Computed values

- a free-standing (110) film of 8 cation layers cut from monoclinic (P21/c) Hf0.5Zr0.5O2, Hf and Zr in alternate planes, with 2 × (O replaced by 2 F) on each face per 38 Å² cell: r²SCAN+rVV10 (remark: not checked against measurements) average cation Bader charge in cation layer 1 (counted from the surface with the higher vacuum level) 2.70 e, average cation Bader charge in cation layer 2 (counted from the surface with the higher vacuum level) 2.68 e, average cation Bader charge in cation layer 3 (counted from the surface with the higher vacuum level) 2.67 e, average cation Bader charge in cation layer 4 (counted from the surface with the higher vacuum level) 2.66 e, average cation Bader charge in cation layer 5 (counted from the surface with the higher vacuum level) 2.66 e, average cation Bader charge in cation layer 6 (counted from the surface with the higher vacuum level) 2.67 e